According to r2SCAN+rVV10, an unsupported 8-cation-layer (110) slab cleaved from ferroelectric o-Hf0.5Zr0.5O2 (Pca21) (polar axis c, Hf and Zr in alternate planes, at -1.5% biaxial strain, bare) (remark: not checked against measurements) has a ratio of mid-film to bulk polar displacement along the bulk polar direction of 96 %, an absolute in-plane polar displacement of the cations with respect to the anions at mid-film of 0.292 Å and a magnitude of the relative cation–anion displacement along the surface normal in the middle of the slab of 0.000 Å.